DFT results

HSE06 (partly with r2SCAN force constants) + T-matrix and Boltzmann transport predicts that a Nᵢ center in 4H-SiC (P6₃mc) (4H polytype, -1 charge state, defect concentration 1×10²⁰ cm⁻³, free-carrier scattering neglected, RTA at 300 K) (remark: the same calculation in r2SCAN missed its lab check on dopants that give free carriers; the defect's scattering is probably a little low; from a small supercell, whose images affect the defect strongly) has a frequency below which phonons carry 50% of the heat of 2.6 THz and a MFP at the 50% point of the phonon thermal conductivity accumulation function of 870 nm.